{"compound": "dissociative ionization of gaseous FeCl(CO)3 by electron impact to give FeCl(CO)2 + CO⁺ + 2 e⁻", "method": "CCSD(T)//ωB97X-D3(BJ)", "remark": "not checked against measurements; some of this molecule's thresholds have a large triples correction; a ground state's spin is unsure", "thermochemical threshold energy at 0 K [eV]": 14.97}
{"compound": "bare β-Si3N4(0001)", "system": "C atom (bonded to 3 C and N; C-C 1.53 Å, C-N 1.56 Å) of intact adsorbed SiH2(NHtBu)2, coverage 0.67 per nm²", "method": "HSE06 ΔSCF on r2SCAN+rVV10 geometries", "remark": "its lab check passed, but had no case like this; the surface is metastable, as it has a lower form; partly dissociated, with a bond stretched by over 18%; at best metastable, as a reacted form is lower", "core-level C 1s binding energy (from the vacuum level of the adsorbate-free surface, calibrated to one measured line) [eV]": 292.19}
{"compound": "the reaction AlCl2I* → AlCl2* + I* on Al/Cu-terminated θ-CuAl2(101)", "method": "r2SCAN+rVV10//rev-vdW-DF2", "remark": "this method puts whole depositions too far uphill", "reaction energy (each species adsorbed separately) [eV]": -0.16}
{"compound": "zinc-blende AlAs", "space_group": "F-43m", "system": "Te on As's site next to a vacancy of As, charge 0, atom: Te with 4 Al at 2.67 to 3.10 Å, part of the defect", "method": "DFT-r2SCAN", "remark": "leaves out electrons in basins with no nucleus", "Bader charge of Te (ground state) [e]": -1.35}
{"compound": "Ga_As defect close to the pseudomorphic In0.5Ga0.5As-on-InP(001) interface", "system": "6.7 Å into the In0.5Ga0.5As from interface 1, at a site bonded to 2 Ga + 2 In", "method": "HISS", "remark": "one site in one model; one charge is only metastable; the same calculation in HSE06 missed its lab check", "transition level above valence band of In0.5Ga0.5As (-1/-2) [eV]": 0.92}
{"compound": "N at a subsurface interstitial site of Ti(0001)", "system": "1.9 N atoms/nm², most stable site up to 2.15 Å deep", "method": "RPBE on rescaled rev-vdW-DF2 geometries", "remark": "the same calculation in rev-vdW-DF2 missed its lab check on pure metals; magnetic, but relaxed without spin", "absorption energy (N taken from gaseous NH3 minus 3/2 H2, negative if exothermic) [eV]": -2.13, "energy relative to N on the surface [eV]": -0.47}
{"compound": "the reaction Si3H8* → SiH3SiHSiH3* + H* on Si-terminated tetragonal WSi2(112) precovered with 18.5 W per nm²", "system": "1.24 nm² cell", "method": "rev-vdW-DF2", "remark": "this method missed its lab check on clean surfaces' barriers; an adsorbate has partly split; an adsorbed state may be short-lived; the layer is metastable; only an estimate, as no saddle converged; a reactant or product has no intact minimum; the top lies below the separated reactants or products", "reverse activation barrier from the separately adsorbed products [eV]": -0.22}
{"compound": "otherwise H-covered diamond(111)", "system": "reaction CH3* + H* → CH4(g) (recombinative desorption) at two neighbouring top atoms (C-CH3 and C-H), 0.88 nm² cell", "method": "HSE06-D3(BJ)//r2SCAN+rVV10", "remark": "its k-points omit Γ, so the gap may be too wide", "calculated gap of the thin slab with its surface states (before the step) [eV]": 3.72, "highest occupied level of the slab (before the step, relative to vacuum) [eV]": -4.36, "lowest unoccupied level of the slab (before the step, relative to vacuum) [eV]": -0.65, "calculated gap of the thin slab with its surface states (at the transition state) [eV]": 2.60, "calculated gap of the thin slab with its surface states (after the step, with any gaseous product gone) [eV]": 2.77, "highest occupied level of the slab (after the step, with any gaseous product gone, relative to vacuum) [eV]": -4.35}
{"compound": "an O vacancy near the interface of GeO2 on Ge(111)", "system": "2.3 Å into the amorphous GeO2 from interface 1, at a site bonded to 2 Ge", "method": "DFT-HSE06", "remark": "one site in one model; one charge is only metastable; this method missed its lab check; includes rebonding", "mass-weighted displacement ΔQ between the charge states (+2/0) [amu^½ Å]": 17.5}
{"compound": "amorphous Ga-Zn-O with Ga:Zn = 1:1", "system": "Zn atom (bonded to 3 O; to 4 O without the defect; 2.22 Å from the defect) at an O vacancy holding one H (charge +1; as H on metal; the missing O was bonded to 1 Ga and 2 Zn; nearest metals Ga at 1.7 Å, Zn at 2.0 Å, Zn at 2.2 Å, Zn at 2.9 Å and Zn at 3.8 Å)", "method": "LAK on r2SCAN geometries", "remark": "such values missed their lab check; a learned potential made the glass", "quadrupole coupling C_Q of ⁶⁷Zn [MHz]": 46.9}
{"compound": "reaction Ti(N(CH3)2)2Cl2* → Ti(N(CH3)2)2Cl* + Cl* on Al-terminated Al3Ti(110) precovered with 17.1 Al per nm²", "system": "1.4 nm² cell", "method": "rev-vdW-DF2", "remark": "this method missed its lab check on clean surfaces' barriers", "activation barrier from the adsorbed reactant [eV]": 0.35, "energy of the transition state relative to the gas-phase reactant [eV]": -0.47, "energy of the transition state less that on the clean surface, both relative to the gas [eV]": 1.18}
{"compound": "HfN", "space_group": "Fm-3m", "system": "interstitial Ge", "method": "PBEsol on r2SCAN geometries", "remark": "not checked against measurements; it pushes an atom of N off its site", "solution energy (against bulk Ge) [eV]": 8.68}
{"compound": "SiBr2CH3* → SiBrCH3* + Br* on the Si-terminated (10-11) surface of hexagonal MoSi2", "method": "optB88-vdW//rev-vdW-DF2", "remark": "the same calculation in rev-vdW-DF2 missed its lab check; no saddle, as the path falls straight to the products", "energy of the proposed path's top above the adsorbed reactant [eV]": 0.09}
{"compound": "the gas-phase ligand exchange GaH2F + BH3 → GaH3 + BH2F", "method": "CCSD(T)//ωB97X-D3(BJ)", "remark": "not checked against measurements", "reaction enthalpy at 298 K [kJ/mol]": -46.9}
{"compound": "amorphous Ga-Zn-O with Ga:Zn = 1:5", "system": "Zn atom (bonded to 4 O; 3.90 Å from the defect) at interstitial H (charge -1; as H on metal; nearest metals Zn at 1.6 Å, Zn at 1.7 Å, Zn at 2.4 Å, Zn at 2.4 Å and Zn at 3.0 Å)", "method": "DFT-r2SCAN", "remark": "not checked against measurements; a learned potential made the glass; usually not the lowest form at this charge; without the cell's charged background, about 0.2 eV higher per unit of positive charge; with the core hole its sign may differ", "initial-state Zn 1s binding-energy shift (relative to its element's mean in the defect-free film) [eV]": -0.26, "initial-state Zn 1s binding-energy shift (relative to the same atom without the defect) [eV]": -0.13}
{"compound": "Pt(CH2CHCH2)2/PtSi(011) (b < a < c setting, Si-terminated) with 5.7 Cl/nm² preadsorbed", "system": "1.58 nm² cell", "method": "r2SCAN+rVV10//rev-vdW-DF2", "remark": "the same calculation in rev-vdW-DF2 missed its lab check on clean surfaces", "adsorption energy (negative if bound) [eV]": -0.83, "change in adsorption energy from the clean surface (positive if weaker) [eV]": 3.62}